First-principles data

Within RPBE//r²SCAN+rVV10, initially bare α-Al2O3(1-102), after replacing 1.6 O per nm² by 2 F each (1.22 nm² cell) (remark: a rebuilt layer, which a real surface needn't reach) is found to have a shift of the vacuum level from the unmodified surface, relative to the potential deep in the slab of 0.63 eV. Within rev-vdW-DF2//r²SCAN+rVV10, Ge(110), with one H on each top Ge atom, after replacing 4.4 H per nm² by Br (1.36 nm² cell) (remark: r2SCAN+rVV10 missed its lab check on level shifts) is found to have a shift of the vacuum level from the unmodified surface, relative to the potential deep in the slab of 0.97 eV.